Calculated properties

At the DFT-r2SCAN level, Ni6AlSi (P4/mmm) shows an interband contribution to ε<sub>2</sub> at 0.5 eV of 51, an interband contribution to ε<sub>2</sub> at 0.75 eV of 43, an interband contribution to ε<sub>2</sub> at 1 eV of 47, an interband contribution to ε<sub>2</sub> at 1.25 eV of 38, an interband contribution to ε<sub>2</sub> at 1.5 eV of 31 and an interband contribution to ε<sub>2</sub> at 2 eV of 19.
At the DFT-r2SCAN level, Mg5Pt4Zn4 (I4/m) shows an interband contribution to ε<sub>2</sub> at 0.5 eV of 151, an interband contribution to ε<sub>2</sub> at 0.75 eV of 83, an interband contribution to ε<sub>2</sub> at 1 eV of 40, an interband contribution to ε<sub>2</sub> at 1.25 eV of 28, an interband contribution to ε<sub>2</sub> at 1.5 eV of 22 and an interband contribution to ε<sub>2</sub> at 2 eV of 15.